Calculated properties

Pd6GeSi2 (space group #189), biaxial ε_∥ = +3%, (0001) plane by r2SCAN => strain normal to the (0001) plane -5.307 %
GeSiO4 (space group C2) by PBEsol => calculated smallest direct gap 4.349 eV
TaW2S5Se, atomically thin sheet by optB88-vdW => density of states within about 0.2 eV of the Fermi level 0.308 states/eV per atom
Cs3MoF6 (space group #225), external pressure of 15 GPa by HSE06@PBE => largest spin moment on one atom 2.412 μB